Simulation summary

Task: estimate the r²SCAN result for NiAl4 in C2/c, No. 15.
Answer: D(E_F) 0.32 per eV per atom

Q: What does r²SCAN give for Mg3Ag6Ga in P21/m, No. 11?
A: The mean Bader atomic volume of magnesium is 6.2 Å^3, the mean Bader atomic volume of silver is 23.3 Å^3 and the mean Bader atomic volume of gallium is 16.9 Å^3.

Task: estimate the r²SCAN result for RbHoP4O12 in P21/c.
Answer: mean Bader effective charge Q_B of Rb 0.91 e, mean Bader effective charge Q_B of Ho 2.38 e, mean Bader effective charge Q_B of P 3.87 e and mean Bader effective charge Q_B of O -1.56 e

Q: What does r²SCAN+U give for La4Mn5Si4O22 in C2/m?
A: The Pugh's ductility index (B/G) is 2.44, the longitudinal acoustic velocity is 6.54 km/s, the shear sound velocity is 3.37 km/s, the mean sound velocity v_m is 3.77 km/s, the T_Debye is 491 K and the minimum lattice thermal conductivity is 1.4 W m-1 K-1.

Task: estimate the r²SCAN result for Mn2Pd9Au in P4/mmm, No. 123.
Answer: Fermi-level DOS projected onto Mn 3d orbitals (per eV per Mn atom) 0.15, Fermi-level DOS projected onto Pd 4d orbitals (per eV per Pd atom) 0.92 and Fermi-level DOS projected onto Au 5d orbitals (per eV per Au atom) 0.14

Q: What does r²SCAN+rVV10 give for Cs2LiScCl6 in Fm-3m?
A: The m_e* is 3.80 m_0.

Q: What does r²SCAN give for Sc6SbS5 in C2/m, No. 12?
A: The bulk modulus B is 96 GPa.

Task: estimate the r²SCAN + SOC result for CsRbTiF6 in P312.
Answer: spin splitting of the valence band 0.00 meV and CB spin splitting 0.00 meV